Simulation summary

Formula  Space group  Method  Elastic constant C44 [GPa]  Poisson's ratio (Voigt–Reuss–Hill average)  Polycrystalline longitudinal sound velocity [km s⁻¹]  Isotropic aggregate V_S [km s⁻¹]  θ_D from elastic constants [K]
MgPdCuSi  F-43m  DFT-PBEsol  47.96  0.400  5.019  2.045  287.9